[evGW@r²SCAN] Mg3ZnSe3Te in Pm: computed min. direct gap = 3.817 eV